Compound, Case, Method, Remark, Result
an O vacancy with added 2 H near the interface of amorphous SiO2 on amorphous InGaZnO4, 0.7 Å into the amorphous InGaZnO4 from interface 2, HISS, one site in one model; a lower structure may be missing; not checked against measurements, binding energy (positive if bound) relative to 2 free H atoms (charge +2 before and after) 5.18 eV; binding energy (positive if bound) relative to 2 free H atoms (Fermi level at the CBM of amorphous InGaZnO4) 5.18 eV
V_O + 2 H near the a-Al₂O₃/a-InGa₃Zn₂O₈ interface, "within non-crystalline Al₂O₃, 0.4 Å from interface no. 2", DFT-HSE06, one site in one model; includes a wider rearrangement of the stack; a lower structure may be missing; the passivant doesn't stay bonded at the defect; an unsure charge correction; not checked against measurements, binding energy (positive if bound) relative to 2 free H atoms (Fermi level at the VBM of amorphous InGa3Zn2O8) 10.32 eV; binding energy (positive if bound) relative to 2 free H atoms (Fermi level at mid-gap of amorphous InGa3Zn2O8) 7.46 eV
V_O + 2 H near the a-Al₂O₃/a-InGaZnO₄ interface, "within non-crystalline Al₂O₃, 0.6 Å from interface no. 1", HISS, one site in one model; a lower structure may be missing; the passivant doesn't stay bonded at the defect; not checked against measurements, binding energy (positive if bound) relative to 2 free H atoms (Fermi level at the VBM of amorphous InGaZnO4) 10.97 eV; binding energy (positive if bound) relative to 2 free H atoms (Fermi level at mid-gap of amorphous InGaZnO4) 7.42 eV
V_O + 2 H near the a-Al₂O₃/a-InGaZn₄O₇ interface, "within non-crystalline Al₂O₃, 0.2 Å from interface no. 1", DFT-HSE06, one site in one model; a nearby site is lower; a lower state of another sort isn't counted; not checked against measurements, binding energy (positive if bound) relative to 2 free H atoms (charge +1 before and after) 3.13 eV
V_O + 2 H near the a-HfO₂/a-In₃GaZn₂O₈ interface, "within non-crystalline In₃GaZn₂O₈, 2.9 Å from interface no. 1", HISS, one site in one model; not checked against measurements, binding energy (positive if bound) relative to 2 free H atoms (Fermi level at the CBM of amorphous In3GaZn2O8) 5.22 eV
V_O + 2 H near the a-HfO₂/a-InGaZn₄O₇ interface, "within non-crystalline HfO₂, 5.4 Å from interface no. 1", DFT-HSE06, one site in one model; the defect moves or rebonds away from this site; a lower structure may be missing; not checked against measurements, binding energy (positive if bound) relative to 2 free H atoms (charge +2 before and after) 4.26 eV
Ga vacancy with 2 added H near the amorphous HfO₂/amorphous InGa₃Zn₂O₈ interface, "within non-crystalline InGa₃Zn₂O₈, 3.0 Å from interface no. 1", HISS, one site in one model; the defect moves or rebonds away from this site; includes a wider rearrangement of the stack; the passivant doesn't stay bonded at the defect; an unsure charge correction; not checked against measurements, binding energy (positive if bound) relative to 2 free H atoms (charge +2 before and after) 9.91 eV; binding energy (positive if bound) relative to 2 free H atoms (charge +1 before and after) 8.88 eV; binding energy (positive if bound) relative to 2 free H atoms (Fermi level at the VBM of amorphous InGa3Zn2O8) 9.63 eV